CaMgPd2 in P4/mmm; DFT (r2SCAN); Vzz(Ca) 1.85 ×10²¹ V/m²; asymmetry parameter η of the Ca EFG tensor 0.00; Ca NQCC (absolute value) 1.82 MHz; highest ν_NQR(Ca) 0.391 MHz; Vzz(Mg) -0.13 ×10²¹ V/m²; asymmetry parameter η of the Mg EFG tensor 0.00
ordered CsMgSb0.5As0.5 in P4mm; r2SCAN+rVV10; electron effective mass for density of states calculations 0.45 m₀; effective density of states in the conduction band at 300 K 7.5e+18 cm⁻³; energy of the next conduction band above the lowest one 0.40 eV; hole mass 0.67 m₀; mh* (DOS) 1.9 m₀; effective DOS Nv (T = 300 K) 6.6e+19 cm⁻³
In5Ir2Sr in Immm; DFT (r2SCAN); formation enthalpy -0.4 eV/atom
IrLaNiY in Amm2; DFT (r2SCAN); 3d-projected electron count per Ni site in the occupied bands 8.9; Ni 3d-band center vs. EF (occupied states) -1.73 eV; 5d-projected electron count per Ir site in the occupied bands 8.2; Ir 5d-band center vs. EF (occupied states) -2.54 eV
As2O9Zn4 in P2_1/c; hybrid DFT (HSE06); calculated minimum direct energy gap 3.80 eV; calculated fundamental gap including spin–orbit effects 3.80 eV
K2TlNpS4 in P2/m; r2SCAN+rVV10; magnetic moment 0.0 Bohr magnetons per atom
B6Ir12La in R-3m; DFT (r2SCAN); average atomic basin volume of lanthanum from Bader analysis 20.3 Å^3; average atomic basin volume of iridium from Bader analysis 15.6 Å^3; average atomic basin volume of boron from Bader analysis 6.5 Å^3
TaNiAu in C2/m; DFT (r2SCAN); 450 nm reflectance 56 %; 550 nm reflectance 51 %; 633 nm reflectance 52 %; 650 nm reflectance 52 %